amorphous indium-zinc oxide (1:1 In:Zn), In atom (bonded to 6 O; to 5 O without the defect; 2.04 Å from the defect) at an O vacancy holding one H (charge +1; as H on metal; the missing O was bonded to 3 In and 1 Zn; nearest metals In at 2.0 Å, In at 2.3 Å, In at 2.5 Å, Zn at 2.6 Å and Zn at 2.6 Å); HSE06 on r2SCAN geometries (remark: such values missed their lab check, which had only other elements; a learned potential made the glass); ¹¹⁵In quadrupolar coupling constant C_Q: -162 MHz